DFT results

Within rSCAN, In4SnC2Se (P-6m2) is found to have an electronic density of states near the Fermi level (within about 0.2 eV) of 0.193 states/eV per atom.
Within DFT (PBEsol), Lu2Fe2O3Se2 (I4/mmm) is found to have an electronic density of states near the Fermi level (within about 0.2 eV) of 0.523 states/eV per atom, a spin polarisation in the vicinity of the Fermi level of -47.05 % and a largest local magnetic moment (spin contribution) of 2.587 Bohr magnetons.
Within rev-vdW-DF2, ZrSc2Pt3Zn3 (Amm2) is found to have an electronic density of states near the Fermi level (within about 0.2 eV) of 0.752 states/eV per atom.
Within WC, TaNbVN3 (P3m1) ((0001)-plane biaxial strain: +0.5%) is found to have an electronic density of states near the Fermi level (within about 0.2 eV) of 0.138 states/eV per atom, an E_strain of 1.080 meV/atom and an average in-plane stress (tensile positive) of 3.733 GPa.
Within DFT (LDA), VNi3 (P63/mmc) is found to have an electronic density of states near the Fermi level (within about 0.2 eV) of 0.845 states/eV per atom, a Hill shear modulus of 112.5 GPa, an aggregate Young's modulus Y (VRH) of 295.4 GPa, a C11 of 454.5 GPa, a C12 of 186.4 GPa and a C13 of 155.8 GPa.
MgLa4Ag2Zn (R-3m) (fixed MgSc4Ag2Zn cell) was studied in r2SCAN+D3(BJ), where its electronic density of states near the Fermi level (within about 0.2 eV) equals 0.767 states/eV per atom.
Within DFT (LDA), PtAl (P63/mmc) is found to have an electronic density of states near the Fermi level (within about 0.2 eV) of 0.244 states/eV per atom and a Fermi velocity averaged over the Fermi surface of 9.960 10⁵ m/s.
Within DFT (r2SCAN), Ta3W3Mo2 (Immm) ([001] axis strained uniaxially by -2.4%) is found to have an electronic density of states near the Fermi level (within about 0.2 eV) of 0.468 states/eV per atom, an E_strain of 8.853 meV/atom and a uniaxial tensile stress (negative in compression) of -6.989 GPa.
Within DFT (PBEsol), MnCoBi3 (Cmmm) (+3.6% [001]/[010] shear strain) is found to have an electronic density of states near the Fermi level (within about 0.2 eV) of 0.598 states/eV per atom, a spin polarisation in the vicinity of the Fermi level of -6.70 %, a largest local magnetic moment (spin contribution) of 3.658 Bohr magnetons, an E_strain of 0.548 meV/atom and a shear stress τ of 0.195 GPa.
RuNi2AlC (P4/mmm) was studied in DFT (LDA), where its electronic density of states near the Fermi level (within about 0.2 eV) equals 0.480 states/eV per atom.
B1 InP was studied in hybrid DFT (HSE06), where its electronic density of states near the Fermi level (within about 0.2 eV) equals 0.415 states/eV per atom and its Fermi velocity averaged over the Fermi surface equals 8.264 10⁵ m/s.
Within DFT (PBEsol), Ga4NPSb2 (R3m) is found to have an electronic density of states near the Fermi level (within about 0.2 eV) of 0.160 states/eV per atom.
Within optB86b-vdW, Ni3Cu3Ga2 (Pmmm) (remark: doubtful) is found to have an electronic density of states near the Fermi level (within about 0.2 eV) of 0.364 states/eV per atom.
Au7Al (Fm-3m) was studied in PBEsol+D3(BJ)-ATM, where its electronic density of states near the Fermi level (within about 0.2 eV) equals 0.302 states/eV per atom.
Within WC, BaMoSe3 (Pm-3m) is found to have an electronic density of states near the Fermi level (within about 0.2 eV) of 0.691 states/eV per atom.
Within DFT (PBEsol), Ga3Al2N4P (R3m) ([0001] axis strained uniaxially by +2.4%) is found to have an electronic density of states near the Fermi level (within about 0.2 eV) of 0.122 states/eV per atom, an E_strain of 6.557 meV/atom and a uniaxial tensile stress (negative in compression) of 6.244 GPa.
Sc2Ir3Pb2 (R3m) was studied in v2-sregTM, where its electronic density of states near the Fermi level (within about 0.2 eV) equals 0.344 states/eV per atom.
Li2CdIn (F-43m) was studied in DFT (LDA), where its electronic density of states near the Fermi level (within about 0.2 eV) equals 0.241 states/eV per atom and its Fermi velocity averaged over the Fermi surface equals 11.28 10⁵ m/s.
Within DFT (LDA), Hf3SSe3Te2 (Cm) ([010] axis strained uniaxially by -2.25%) is found to have an electronic density of states near the Fermi level (within about 0.2 eV) of 0.141 states/eV per atom.
Al3AsSb2 (Cm) was studied in HSEsol, where its electronic density of states near the Fermi level (within about 0.2 eV) equals 0.407 states/eV per atom.
Within DFT (LDA), CuAl3 (P63/mmc) (on the lattice of RhAl3) is found to have an electronic density of states near the Fermi level (within about 0.2 eV) of 0.395 states/eV per atom.
Co3Cu2Al (C2/m) was studied in DFT (PBEsol), where its electronic density of states near the Fermi level (within about 0.2 eV) equals 1.087 states/eV per atom, its spin polarisation in the vicinity of the Fermi level equals -58.92 % and its largest local magnetic moment (spin contribution) equals 1.595 Bohr magnetons.
Within PBEsol+SOC, TiPt4Cu (F-43m) (fixed TiCo4Cu cell) is found to have an electronic density of states near the Fermi level (within about 0.2 eV) of 0.504 states/eV per atom.
Within rSCAN, L10 PdHg (+4.5% [100]/[001] shear strain) is found to have an electronic density of states near the Fermi level (within about 0.2 eV) of 0.262 states/eV per atom and a Fermi velocity averaged over the Fermi surface of 10.12 10⁵ m/s.
cubic TiAl3 (under uniaxial strain of -3% in the [110] direction, other dimensions fixed) was studied in revTPSS, where its electronic density of states near the Fermi level (within about 0.2 eV) equals 0.566 states/eV per atom, its Fermi velocity averaged over the Fermi surface equals 5.208 10⁵ m/s, its E_strain equals 11.82 meV/atom and its uniaxial tensile stress (negative in compression) equals -7.961 GPa.
Sr4Au3Sb (I4/mmm) was studied in DFT (r2SCAN), where its electronic density of states near the Fermi level (within about 0.2 eV) equals 0.525 states/eV per atom, its Hill shear modulus equals 19.96 GPa, its aggregate Young's modulus Y (VRH) equals 51.64 GPa, its C11 equals 64.62 GPa, its C12 equals 34.25 GPa and its C13 equals 26.49 GPa.
Within rVV10, Sr2Pt4AgSb3 (P-4m2) (-3% uniaxial strain along [001]) (remark: doubtful) is found to have an electronic density of states near the Fermi level (within about 0.2 eV) of 0.376 states/eV per atom.
Within r2SCAN+SOC, VTe2 (P63mc) is found to have an electronic density of states near the Fermi level (within about 0.2 eV) of 0.624 states/eV per atom, a largest local magnetic moment (spin contribution) of 1.575 Bohr magnetons and a largest absolute orbital contribution to an atom's magnetic moment of 0.052 Bohr magnetons.
Within BLYP, MoCu5 (Cmmm) is found to have an electronic density of states near the Fermi level (within about 0.2 eV) of 0.528 states/eV per atom.
Within WC, AlWTiHf2N5 (Imm2) ([010] axis strained uniaxially by +2%) is found to have an electronic density of states near the Fermi level (within about 0.2 eV) of 0.371 states/eV per atom.
Within WC, AgPtAu6 (I4/mmm) is found to have an electronic density of states near the Fermi level (within about 0.2 eV) of 0.304 states/eV per atom.
Within DFT (r2SCAN), Ni3CuO (Pm-3m) is found to have an electronic density of states near the Fermi level (within about 0.2 eV) of 0.843 states/eV per atom, a Hill shear modulus of 46.98 GPa, an aggregate Young's modulus Y (VRH) of 130.5 GPa, a C11 of 330.9 GPa, a C12 of 127.9 GPa and a C44 of 26.41 GPa.